Calculated properties

hexagonal GaTe (space group P63/mmc) | r²SCAN | electron-phonon coupling λ with 0.1 electrons per atom in r2SCAN 1.07 | logarithmic mean energy of the phonons that couple with 0.1 electrons per atom in r2SCAN 7.1 meV | superconducting temperature by anisotropic theory with 0.1 electrons per atom in r2SCAN 6.5 K | superconducting temperature with 0.1 electrons per atom in r2SCAN 6.4 K
trigonal HgAs2 (space group #164) | r²SCAN | electron-phonon coupling λ with 0.1 electrons per atom in r2SCAN 1.11 | logarithmic mean energy of the phonons that couple with 0.1 electrons per atom in r2SCAN 4.6 meV | superconducting temperature by anisotropic theory with 0.1 electrons per atom in r2SCAN 4.1 K | superconducting temperature with 0.1 electrons per atom in r2SCAN 4.0 K
La3AlS6 (space group Cmc21) | r²SCAN | electron-phonon coupling λ with 0.1 electrons per atom in r2SCAN 0.30 | logarithmic mean energy of the phonons that couple with 0.1 electrons per atom in r2SCAN 13.7 meV | superconducting temperature by anisotropic theory with 0.1 electrons per atom in r2SCAN 0.0 K | superconducting temperature with 0.1 electrons per atom in r2SCAN 0.0 K
zinc-blende AlAs (space group #216) | r²SCAN | electron-phonon coupling λ with 0.1 electrons per atom in r2SCAN 0.32 | logarithmic mean energy of the phonons that couple with 0.1 electrons per atom in r2SCAN 18.0 meV | superconducting temperature by anisotropic theory with 0.1 electrons per atom in r2SCAN 0.2 K | superconducting temperature with 0.1 electrons per atom in r2SCAN 0.1 K
La3AlTe6 (space group Cmc21) | r²SCAN | electron-phonon coupling λ with 0.1 electrons per atom in r2SCAN 0.36 | logarithmic mean energy of the phonons that couple with 0.1 electrons per atom in r2SCAN 9.9 meV | superconducting temperature by anisotropic theory with 0.1 electrons per atom in r2SCAN 0.2 K | superconducting temperature with 0.1 electrons per atom in r2SCAN 0.2 K
orthorhombic MgP2 (space group #33) | r²SCAN | electron-phonon coupling λ with 0.1 electrons per atom in r2SCAN 0.46 | logarithmic mean energy of the phonons that couple with 0.1 electrons per atom in r2SCAN 22.4 meV | superconducting temperature by anisotropic theory with 0.1 electrons per atom in r2SCAN 1.9 K | superconducting temperature with 0.1 electrons per atom in r2SCAN 2.0 K
rhombohedral Ga2S3 (space group #166) | r²SCAN | electron-phonon coupling λ with 0.1 electrons per atom in r2SCAN 0.43 | logarithmic mean energy of the phonons that couple with 0.1 electrons per atom in r2SCAN 16.3 meV | superconducting temperature by anisotropic theory with 0.1 electrons per atom in r2SCAN 1.1 K | superconducting temperature with 0.1 electrons per atom in r2SCAN 1.1 K